When a (0 0 1) slab of Sn4SbPTe4 (C2/m, #12) is calculated with r2SCAN meta-GGA, the surface energy σ is 0.2 J/m2.

When a (0 1 0) slab of LiPdF5 (C2/c, #15) is calculated with r2SCAN meta-GGA, the surface energy σ is 0.3 J/m2.

We ran r2SCAN meta-GGA on a (1 1 0) slab of MnCoSi3 (Pbcn, #60) (no spin) (remark: may be polar) and found that its surface energy σ is 2.0 J/m2.

When a (0 2 1) slab of CuNi3O4 (Cmmm, #65) is calculated with r²SCAN+U, the surface energy σ is 1.1 J/m2.

We ran r2SCAN meta-GGA on a (1 0 0) slab of La2ScAlO6 (P21/c, #14) and found that its surface energy σ is 1.4 J/m2.

When a (0 1 0) slab of Ag2NOF7 (P1, #1) is calculated with r²SCAN+rVV10 (remark: may be polar), the surface energy σ is 0.3 J/m2.

When a (1 0 0) slab of orthorhombic germanium monosulfide (Pnma, #62) is calculated with r²SCAN+rVV10, the surface energy σ is 0.2 J/m2.

When a (1 2 0) slab of Sc4ZrAu5 (P4/m, #83) is calculated with r2SCAN meta-GGA, the surface energy σ is 1.4 J/m2.

When a (3 1 1) slab of cubic potassium cesium antimonide is calculated with r²SCAN+rVV10, the surface energy σ is 0.4 J/m2.

We ran r2SCAN meta-GGA on a (2 2 1) slab of L12 zirconium trialuminide (Pm-3m, #221) and found that its surface energy σ is 1.4 J/m2.

When the (11-22) surface of BeGa2ThN4 (P3121) is calculated with r2SCAN meta-GGA (remark: may be polar), the surface energy σ is 1.5 J/m2.

We ran r²SCAN+rVV10 on a (1 1 -1) slab of ordered NaIn0.5Al0.5Sn2 (Cc, #9) (remark: may be polar) and found that its surface energy σ is 0.7 J/m2.

We ran r2SCAN meta-GGA on the (211) surface of CuAg2Ge2Si3P6 (I-42m) (remark: may be polar) and found that its surface energy σ is 1.0 J/m2.

We ran r2SCAN meta-GGA on a (1 2 0) slab of Cu4AlS5 (I-4, #82) and found that its surface energy σ is 0.6 J/m2.

When a (1 1 1) slab of Be4SiP4 (P-43m, #215) is calculated with r2SCAN meta-GGA, the surface energy σ is 1.0 J/m2.

When a (1 1 1) slab of L12 Pd3Sn is calculated with r2SCAN meta-GGA, the surface energy σ is 1.3 J/m2.